DFT results

PtGaCrO6 (P42nm), (001) surface, ending in GaO2 over PtO2
functional: DFT (r2SCAN)
work function: 6.6 eV

K3(CO3)F (R-3c), F on O's site
functional: hybrid DFT (HSE06)
transition level above valence band (+1/0): 3.08 eV
transition level below conduction band (+1/0): 2.79 eV
transition level above valence band (0/-1): 3.63 eV
transition level below conduction band (0/-1): 2.24 eV

tetragonal LaZnPO (P4/nmm, no. 129), S replacing P (SP)
functional: hybrid DFT (HSE06)
transition level above valence band (+1/0): 1.43 eV
transition level below conduction band (+1/0): 0.00 eV

orthorhombic Sr$_{3}$TeS$_{2}$ (Immm, no. 71), La replacing Sr (LaSr), site 4i at 0 0 0.32
functional: r²SCAN+rVV10 with HSE06 band edges
transition level above valence band (+1/0): 2.56 eV
transition level below conduction band (+1/0): 0.08 eV

zinc-blende SiC, N–N complex (NC–NC)
functional: hybrid DFT (HSE06)
remark: shallow levels aren't counted
only stable charge: 2 e

monoclinic As$_{2}$Se$_{2}$S (C2/m, no. 12), self-localized hole
functional: r²SCAN+rVV10
remark: no self-trapped carrier was found
trapping energy: 0.00 eV

cubic CsBC$_{3}$ClF$_{9}$ (P2$_{1}$3, no. 198), neutral vacant Cs site (VCs), Cs-rich
functional: DFT (r2SCAN)
defect formation energy: 6.7 eV

Ca4NiO6 (R-3c), Y on Ca's site, site 18e at 0.37 0 0.25
functional: r²SCAN with HSE06 band edges
remark: further charges may be stable
transition level above valence band (+1/0): 2.12 eV
transition level below conduction band (+1/0): 0.92 eV